Simulation summary

* Cu_3/ML-WSe2 (ML = monolayer), lowest form found, unreacted with the surface: r2SCAN+rVV10 (remark: this method missed its lab check; the program warned about an electronic state) average adatom–adatom binding energy per atom of the cluster, isolated-adatom reference (positive = attractive) 0.72 eV, detachment energy of one atom to an isolated adatom 1.11 eV, formation energy per atom relative to the bulk metal 2.09 eV, average energy per atom needed to remove all atoms of the cluster from the surface to vacuum as free atoms 2.04 eV
* polar orthorhombic (Pca21) ZrO2 with Sm on 6.25% of the cation sites and compensating vacancies on 1.56% of the O sites, stress-free, one quasi-random Zr30Sm2O63 cell, uniform polarization reversal with oxygen crossing the cation planes, through Pbcm: HSE06 on r2SCAN+rVV10 geometries (remark: 4f levels left out) theoretical band gap (at the transition state) 4.73 eV
* a free-standing (011) film of 8 cation layers cut from polar orthorhombic (Pca21) HfO2, polar axis c, with 1 NH3 taken up on each face per 37 Å² cell: PBEsol on r2SCAN+rVV10 geometries (remark: not checked against measurements; includes the effect of the field from its faces' net charge; it may have no barrier to the lower form; rough, as the bare film leaves this phase; only metastable) integral adsorption energy per NH3, starting from the uncovered film (negative for exothermic uptake) -0.378 eV
* interstitial C at the (011) twin boundary in C54 TiSi2, one solute atom per 1.13 nm², with a the shortest axis and c the longest: RPBE (remark: not checked against measurements) minimum segregation energy over all sites, referenced to an interstitial site in bulk TiSi2 (negative = attractive) -0.13 eV
* surface reaction CH2CHCCH2(ads) + O(ads) → CH2CCHCH(ads) + OH(ads) on Rh(111): r2SCAN+rVV10//rev-vdW-DF2 (remark: not checked against measurements; the slab's lower magnetic state isn't used) reaction energy at infinite separation of the adsorbed species 0.07 eV
* In2O3 in the amorphous state, O atom (bonded to 4 In; 2.36 Å from the defect) at interstitial H (charge -1; as H on metal; nearest metals In at 1.8 Å, In at 2.0 Å, In at 2.2 Å, In at 3.0 Å and In at 3.4 Å): r2SCAN meta-GGA (remark: not checked against measurements; a learned potential made the glass; usually not the lowest form at this charge; includes a lasting rearrangement of the glass; without the cell's charged background, about 0.2 eV higher per unit of positive charge; with the core hole its sign may differ) O 1s binding energy shift without final-state effects, relative to the O average in the defect-free film 0.08 eV, initial-state oxygen 1s core-electron binding energy minus that of the same atom without the defect -0.20 eV
* gas-phase reaction YCp2Me → YCp2 + Me: a collision-limit estimate on ωB97M(2)//PBE0-D3(BJ) (remark: not checked against measurements) log10 of an upper bound on the high-pressure rate constant in s⁻¹ at 200 °C -13.8, log10 of an upper bound on the high-pressure rate constant in s⁻¹ at 300 °C -8.3, log10 of an upper bound on the high-pressure rate constant in s⁻¹ at 400 °C -4.4
* polar Pca2₁ phase of ZrO2 with 6.25 cat.% Al and 6.25 cat.% Ta, (001) film at -2% biaxial strain, one quasi-random Zr28Al2Ta2O64 cell, single domain, axis 1 the long one and 3 along the polarization as counted from fluorite: r2SCAN+rVV10 (remark: not checked against measurements) C11 424 GPa, C22 385 GPa, C33 397 GPa, C23 148 GPa, C13 127 GPa, C12 183 GPa
* dissociation of adsorbed SiHCl3 into adsorbed SiHCl2 and an adsorbed Cl atom on Si-terminated IrSi(011) (axes b < a < c): harmonic transition-state theory on RPBE//rev-vdW-DF2 (remark: the path may rise further; only an estimate, as no saddle converged; the reactant is unbound in this method, so this means little) 200 °C forward rate constant, log10(k/s⁻¹) 10.3, 300 °C forward rate constant, log10(k/s⁻¹) 10.6, 400 °C forward rate constant, log10(k/s⁻¹) 10.8
* gaseous SnF2Cl2, name: dichlorodifluorotin: ωB97X-D3(BJ) Sn–F distance (center to ligand) 1.889 Å, Sn–Cl distance (center to ligand) 2.261 Å, bond angle ∠(Cl–Sn–Cl) 114 degrees, θ_Cl-Sn-F 109 degrees, bond angle ∠(F–Sn–F) 106 degrees
* underdense amorphous InGaZnO4 of density 5.53 g/cm³, In atom (bonded to 5 O; to 6 O without the defect; 2.52 Å from the defect) at an O vacancy (charge +2; the missing O was bonded to 1 In, 2 Ga and 1 Zn; nearest metals Ga at 2.1 Å, Ga at 2.2 Å, In at 2.5 Å, Zn at 2.8 Å and Ga at 3.7 Å): LAK on r2SCAN geometries (remark: such values missed their lab check, which had only other elements; a learned potential made the glass) ¹¹⁵In quadrupole coupling C_Q (eQV_zz/h) 307 MHz
* the gas-phase dissociation ZrCl4(py) → ZrCl4 + pyridine, py: pyridine: r2SCAN-D4//ωB97X-D3(BJ) (remark: not checked against measurements) BDE at 0 K 0.94 eV